Simulation summary

tetragonal barium titanate (P4mm), substitutional zinc impurity at the barium site, under the most favourable growth conditions for the dopant, Δμ_Zn = -2.18 eV and Δμ_Ba = -5.78 eV relative to the elemental phases by r2SCAN with HSE06 band edges + a polaron self-interaction correction (remark: the perfect host is probably unstable at 0 K; not converged with the cell's size; not checked against measurements) => ΔEf(q = +1) with the Fermi energy at the VBM 0.96 eV